[HISS] orthorhombic Co₇Ni₅ (space group #25), +2% uniaxial strain along [001]: magnetization M = 1.6 Bohr magnetons per atom
[HSE06+D3] orthorhombic F (elemental fluorine) (space group #69): lattice parameter a = 3.283 Å, unit cell dimension b = 5.299 Å, unit cell dimension c = 7.334 Å, D_calc = 1.978 g/cm³, mean distance to the closest neighbouring atom = 1.389 Å, shortest F–neighbor distance in the first coordination shell = 1.389 Å; vs experimental value: F2 (solid): density 1.9 g/cm³
[PBEsol] tetragonal Sc₄Au₃Zn (space group #123): mean atomic volume = 19 Å³ per atom
[HSE06+D3] triclinic C₁₁H₂₄Cl₆Ga₂Te₂ (space group #2), at 1 GPa (remark: doubtful): average electron effective mass = 2.35 m_e
[optB88-vdW] Zr4Al (space group I4/mmm) (remark: doubtful: it includes the strain energy of another functional's geometry): formation energy = -0.2 eV per atom
[vdW-DF3-opt1] orthorhombic ordered PbSe₀.₅Te₀.₅ (space group #31): mean atomic volume = 32 Å³ per atom
[SevenNet-0 (machine-learned potential)] matlockite-type gadolinium oxide chloride, -1.5% uniaxial strain along [001]: elastic strain energy = 0.370 meV per atom, axial stress under uniaxial loading (tensile positive) = -0.449 GPa
[r2SCAN] cubic PdCu₄Ga (space group #216): mean atomic volume = 13 Å³ per atom